DFT results

GeSb₂SeTe₃ in R3m, #160, two-dimensional crystal, layer count 1 by rev-vdW-DF2 => computed band gap Eg 0.69 eV
MoW₂, slab cut parallel to the (001) plane, ~14 Å thick, outermost W replaced by Ta by r²SCAN => computed band gap Eg 0.00 eV